Simulation summary

CrS₂ (Pa3̄) / r2SCAN+SOC / magnetic moment per atom: 0.7 μ_B/atom